Crystal  Space group  System  Theory  Formation energy E$_{f}$ [eV]
Mg$_{5}$HfAg$_{4}$  P4/mmm  neutral vacancy on the hafnium sublattice, vs. pure elements, 40 atoms/cell  r²SCAN  1.83